DFT results

B2CdO6Zr (R-3c); r²SCAN; volume 11.1 Å³/atom
H5Pd2Sr (I4/mmm); r²SCAN; density 6.24 g/cm^3; cohesive energy (E_coh) 3.01 eV per atom; total density of states (TDOS) at EF 0.137 per eV per atom
Hf2GeP (P63/mmc); GGA-PBEsol; formation energy -0.99 eV per atom
Na2Pt (P6/mmm); GGA-PBEsol; resistivity of a square wire of width 8 nm at room temperature 8.7 μΩ-cm